Formula  Symmetry  System  Method  Remark  Result
PtCo3Ge2Si2  Pm  -  LDA  -  electronic density of states near the Fermi level (within about 0.2 eV) 0.408 states/eV per atom
HfTiSi4  Amm2  (001) biaxial strain, ε_∥ = +3%, ε_⊥ = 0  WC  -  electronic density of states near the Fermi level (within about 0.2 eV) 0.290 states/eV per atom
SrCaRu2O6  Amm2  -1% uniaxial strain along [010]  PBEsol  -  electronic density of states near the Fermi level (within about 0.2 eV) 0.671 states/eV per atom; energy difference ΔE with respect to the unstrained lattice 1.426 meV/atom; σ (uniaxial, tension positive) -3.478 GPa
A15 V3Ge  Pm-3n  -  MS2  doubtful: the average over energy may be far from the value at the Fermi level itself, and can even change the other way  electronic density of states near the Fermi level (within about 0.2 eV) 1.441 states/eV per atom
HfMoN2  P-6m2  -  revPBE  doubtful: the average over energy may be far from the value at the Fermi level itself, and can even change the other way  electronic density of states near the Fermi level (within about 0.2 eV) 0.630 states/eV per atom
Pt2CuAl  P4/mmm  (100)-plane biaxial strain: -0.5%  PBE  -  electronic density of states near the Fermi level (within about 0.2 eV) 0.194 states/eV per atom; average Fermi velocity 5.969 10⁵ m/s; energy difference ΔE with respect to the unstrained lattice 0.658 meV/atom; ⟨σ_∥⟩ (tension positive) -1.457 GPa
MoVS3Se  P3m1  +1.5% axial strain in the [1-100] direction  PBE+D3(BJ)  -  electronic density of states near the Fermi level (within about 0.2 eV) 0.233 states/eV per atom; spin polarisation in the vicinity of the Fermi level -35.26 %; maximum local spin moment 0.740 μB; energy difference ΔE with respect to the unstrained lattice 2.037 meV/atom; σ (uniaxial, tension positive) 2.603 GPa
Ba2BiTaO6  P4/mmm  -  revPBE  -  electronic density of states near the Fermi level (within about 0.2 eV) 0.096 states/eV per atom